Computed values

According to r2SCAN, Sr<sub>2</sub>Hf<sub>7</sub>O<sub>16</sub> (R-3) has a r2SCAN electronic dielectric constant of 4.23.